1. BaSrSnTiO6 (space group Pmmm): GGA-PBEsol theoretical density 6.226 g/cm^3, average nearest-neighbor distance 2.148 Å, a-axis length 4.030 Å, b 5.669 Å, c 5.691 Å, ⟨dNN⟩ (Sn site, 6-fold coordination) 2.046 Å
2. cubic FeCoNiPb (space group F-43m): WC magnetization M 1.14 μ_B/atom
3. CaHfS3 (space group P3m1): HSE calculated energy gap 2.01 eV
4. rhombohedral Hf4TiC2N3 (space group R3m), under uniaxial strain of +1.5% in the [0001] direction: rSCAN density of states within about 0.2 eV of the Fermi energy 0.252 states/eV per atom
5. rhombohedral ordered Ru3Ge0.5Sn0.5 (space group R-3m): PET-OMat-S (machine-learned potential) mean atomic volume 15.0 A^3/atom
6. monoclinic AgInSSe (space group Cc): PET-OMat-S (machine-learned potential) bulk modulus K 47 GPa
7. monoclinic PtNi7Ge7Si (space group Cm), -0.8% (001) biaxial strain: SevenNet-0 (machine-learned potential) mean atomic volume 13.8 A^3/atom
8. trigonal Ga3As2Sb (space group P3m1): GGA-PBE a-axis length 4.180 Å, c 10.24 Å, theoretical density 5.152 g/cm^3, average nearest-neighbor distance 2.519 Å
9. NaBa4Sb3O (space group I4/mcm): GGA-PBEsol heat of formation -1.45 eV/atom
10. HfO2 (space group Pca21), +2.4% biaxial strain in the (010) plane: PET-OMat-S (machine-learned potential) energy relative to the unstrained structure 13.35 meV/atom, direction-averaged in-plane stress σip (positive for tension) 6.393 GPa
11. DyPt6Ni2As2 (space group C2/m): GGA-PBE mean atomic volume 16.3 A^3/atom
12. trigonal lanthanum lutetium oxide (space group P3m1): SevenNet-l3i5 (machine-learned potential) lowest optical-branch frequency at the BZ center (negative for an imaginary mode) 89.50 cm⁻¹
13. tetragonal NdCo2GaSn (space group P4/nmm): GGA-PBE mean atomic volume 18.4 A^3/atom
14. 1T-niobium(IV) selenide (space group P-3m1), -0.5% (0001) biaxial strain: PBE+D3(BJ) εzz (z normal to the (0001) plane) 0.260 %
15. orthorhombic strontium tin oxide (space group Imma): LDA (remark: doubtful: it includes the strain energy of another functional's geometry) energy difference ΔE with respect to the Pnma phase 6.46 meV/atom
16. trigonal ZnIn6GeN8 (space group P3m1), applied [1-100]–[0001] shear of +3.38%: LDA calculated energy gap 0.00 eV